Computed values

[ωB97M-V//r²SCAN+rVV10] adsorbed PH3 on the hydroxylated (001) surface of monoclinic HfO2, with 7.6 bridging OH groups per nm², molecular adsorption, coverage 0.95 nm⁻² (remark: not checked against measurements): adsorption energy, negative when adsorption is favourable = -0.55 eV
[rev-vdW-DF2] Ru(dmbd)(CO)3 adsorbed on Ru(10-15), dmbd: 2,3-dimethylbutadiene (remark: this method missed its lab check): surface binding energy of the adsorbate, E_b (negative if bound) = -4.11 eV, formation energy relative to Ru(s), CH4(g), H2O(g) and H2(g) = 7.10 eV
[RPA@PBEsol//r²SCAN+rVV10] TiCl4 adsorbed on Cl-terminated Ge(100)-(2×1) with one Cl per dimer atom, molecular adsorption, coverage 0.78 nm⁻² (remark: not checked against measurements): adsorption energy, negative when adsorption is favourable = -0.27 eV
[HSE06-D3//r²SCAN+rVV10] BMe3 adsorbed on bare Si(100), with buckled dimers (p(2×2)), coverage 0.85 per nm², intact (remark: the same calculation in r2SCAN+rVV10 missed its lab check; at best metastable, as a reacted form is lower in r2SCAN+rVV10): adsorption energy, negative when adsorption is favourable = -0.68 eV
[rev-vdW-DF2//r²SCAN+rVV10] benzene adsorbed on amorphous Al2O3 with 7.2 OH per nm², molecular adsorption, coverage 0.90 nm⁻² (remark: not checked against measurements; one small patch, and a learned potential made the glass; the surface is metastable, as it has a lower form): adsorption energy, negative when adsorption is favourable = -0.61 eV
[RPBE-D3//r²SCAN+rVV10] AlCl3 at the β-Si3N4(0001) surface, 6.0 Si–H bonds and 6.0 NH per nm², molecular adsorption, coverage 0.67 nm⁻² (remark: not checked against measurements; counts from the monomer, though the vapour can be largely dimers): adsorption energy, negative when adsorption is favourable = -1.51 eV
[vdW-DF2] GaMe3 adsorbed on Ir(111), with a quarter layer of O in fcc hollows (2×2), molecular adsorption, coverage 0.98 nm⁻² (remark: not checked against measurements; at best metastable, as a reacted form is lower in r2SCAN+rVV10): adsorption energy, negative when adsorption is favourable = -0.59 eV
[ωB97M-V//r²SCAN+rVV10] AlEt3 adsorbed on a free monolayer of MoS2, molecular adsorption, coverage 0.72 nm⁻² (remark: not checked against measurements; counts from the monomer, though the vapour can be largely dimers): adsorption energy, negative when adsorption is favourable = -0.90 eV
[r²SCAN+rVV10] HCOOH on α-cristobalite SiO2 (101) with 4.9 CH3 groups bonded to Si per square nanometre, molecular adsorption, coverage 0.61 nm⁻² (remark: not checked against measurements): adsorption energy, negative when adsorption is favourable = -0.48 eV
[HSE06-D3//r²SCAN+rVV10] HCl adsorbed on fluorinated anatase TiO2(001), with 4.7 terminal F per nm², coverage 0.78 per nm², intact (remark: not checked against measurements; the real surface's reconstruction is left out): adsorption energy, negative when adsorption is favourable = -0.29 eV
[r²SCAN+rVV10] Ta(NMe2)5 adsorbed on TiN(111), with a full layer of O in the places of the next N, molecular adsorption, coverage 0.68 nm⁻² (remark: not checked against measurements; partly dissociated, with a bond stretched by over 18%; an idealized termination; a bond of the surface opens): adsorption energy, negative when adsorption is favourable = -1.89 eV
[rev-vdW-DF2//r²SCAN+rVV10] N2O on H-terminated Si0.5Ge0.5(100)-(2×1), with one H per dimer atom, molecular adsorption, coverage 0.82 nm⁻² (remark: not checked against measurements; one random arrangement of the alloy; at best metastable, as a reacted form is lower in r2SCAN+rVV10): adsorption energy, negative when adsorption is favourable = -0.16 eV
[r²SCAN+rVV10//rev-vdW-DF2] H2O adsorbed on Mo(321) (remark: the same calculation in rev-vdW-DF2 missed its lab check): surface binding energy of the adsorbate, E_b (negative if bound) = -0.98 eV
[r²SCAN+rVV10] HCOOH on unpassivated C54-TiSi2(001), molecular adsorption, coverage 0.64 nm⁻² (remark: not checked against measurements; the thin slab distorts; the surface is metastable, as it has a lower form): adsorption energy, negative when adsorption is favourable = -2.26 eV